* orthorhombic YZrAu₂ (Amm2): r²SCAN worst-axis ρ_0λ 40.2 ×10⁻¹⁶ Ω m²
* tetragonal Gd₄Co₃Ga₁₆ (P4/mmm): r²SCAN worst-axis ρ_0λ 103 ×10⁻¹⁶ Ω m²
* hexagonal Cu₅Si (P6̄2m): r²SCAN worst-axis ρ_0λ 9.07 ×10⁻¹⁶ Ω m²
* hexagonal HfPdAl (P6̄2c): r²SCAN worst-axis ρ_0λ 71.2 ×10⁻¹⁶ Ω m²
* tetragonal Ta₅Mo₄Pt (P4/mmm): r²SCAN worst-axis ρ_0λ 17.8 ×10⁻¹⁶ Ω m²
* orthorhombic Y₂Pd₃P (Fmmm): r²SCAN worst-axis ρ_0λ 206 ×10⁻¹⁶ Ω m²
* orthorhombic CaLaNi₄In₂ (Pmm2): r²SCAN worst-axis ρ_0λ 16.8 ×10⁻¹⁶ Ω m²
* rhombohedral LaIn₃Te₄ (R3̄m): r2SCAN+rVV10 worst-axis ρ_0λ 315 ×10⁻¹⁶ Ω m²
* trigonal Ca₂Au₇Al₁₂ (P3̄): r²SCAN worst-axis ρ_0λ 19.9 ×10⁻¹⁶ Ω m²
* tetragonal Sr₂YPd₃Sb₄ (P4̄m2): r2SCAN+rVV10 worst-axis ρ_0λ 89.0 ×10⁻¹⁶ Ω m²
* orthorhombic CaIn₂GaSn (Cmcm): r²SCAN worst-axis ρ_0λ 18.5 ×10⁻¹⁶ Ω m²
* Y8C3As2 (C2/m): r²SCAN worst-axis ρ_0λ 63.8 ×10⁻¹⁶ Ω m², transport spin polarisation 31 %
* tetragonal LaAu₂Ga₂ (P4/nmm): r²SCAN worst-axis ρ_0λ 20.7 ×10⁻¹⁶ Ω m²
* V6CrFe2 (P-3m1): r²SCAN worst-axis ρ_0λ 12.0 ×10⁻¹⁶ Ω m², transport spin polarisation -23 %
* orthorhombic Pu₂Au₃Al₄Si₂ (Cmmm): r²SCAN worst-axis ρ_0λ 46.5 ×10⁻¹⁶ Ω m²
* hexagonal HfZrCu₄Al₂ (P6̄m2): r²SCAN worst-axis ρ_0λ 20.2 ×10⁻¹⁶ Ω m²
* orthorhombic V₃C₂ (Cmcm): r²SCAN worst-axis ρ_0λ 16.6 ×10⁻¹⁶ Ω m²
* orthorhombic Y₅In₂Ge₂ (Cmce): r²SCAN worst-axis ρ_0λ 36.1 ×10⁻¹⁶ Ω m²
* orthorhombic La₆Au₅In (Immm): r²SCAN worst-axis ρ_0λ 20.5 ×10⁻¹⁶ Ω m²
* tetragonal NdTe₂ (P4/nmm): r2SCAN+rVV10 worst-axis ρ_0λ 890 ×10⁻¹⁶ Ω m²
* monoclinic PdPtB (P2/m): r²SCAN worst-axis ρ_0λ 21.0 ×10⁻¹⁶ Ω m²
* hexagonal La₂Ge (P6̄2m): r²SCAN worst-axis ρ_0λ 56.0 ×10⁻¹⁶ Ω m², transport spin polarisation 66 %
* tetragonal La₅Pt₄AuAl₁₅ (I4mm): r²SCAN worst-axis ρ_0λ 29.6 ×10⁻¹⁶ Ω m²
* orthorhombic Cu₄SBr₃ (Pmn2₁): r²SCAN worst-axis ρ_0λ 53.1 ×10⁻¹⁶ Ω m²
* orthorhombic TiCuGa (Cmcm): r²SCAN worst-axis ρ_0λ 44.4 ×10⁻¹⁶ Ω m²
* orthorhombic Ag₂In₈Ga₃ (Cmmm): r²SCAN worst-axis ρ_0λ 15.2 ×10⁻¹⁶ Ω m²
* Zn12Bi (I4/mmm): r²SCAN worst-axis ρ_0λ 11.0 ×10⁻¹⁶ Ω m²
* tetragonal La₂Zn (P4/mmm): r²SCAN worst-axis ρ_0λ 93.7 ×10⁻¹⁶ Ω m²
* BaPdAuSn2 (P4/nmm): r²SCAN worst-axis ρ_0λ 30.9 ×10⁻¹⁶ Ω m²
* trigonal Ni₂PdSb₆ (P3̄1m): r²SCAN worst-axis ρ_0λ 25.8 ×10⁻¹⁶ Ω m²
* Ho5NiPb3 (P63/mcm): r²SCAN worst-axis ρ_0λ 37.9 ×10⁻¹⁶ Ω m²
* rhombohedral Ag₆ZnIn (R3̄): r²SCAN worst-axis ρ_0λ 11.5 ×10⁻¹⁶ Ω m²